DFT results

| formula | symmetry | case | theory | remark | density of states within about 0.4 eV of the Fermi level [states/eV per atom] |
|---|---|---|---|---|---|
| triclinic Cu2C3S3 | P-1 | substitutional Pd impurity at the Cu site (site 3 of 3), 1-in-8 replacement | HSE12s | doubtful: it relaxed to a cell whose proportions differ from the given one's by over 8% | 0.168 |